Simulation summary

Q: What does r²SCAN+D3(BJ) give for Sb2SeTe2 in R3m?
A: The unit cell dimension a is 4.194 Å, the c lattice constant is 30.14 Å, the density ρ is 6.268 g/cm³, the mean nearest-neighbour distance is 2.948 Å, the minimum first-shell distance around Sb is 2.827 Å and the longest Sb–neighbour distance in the first coordination sphere is 3.169 Å.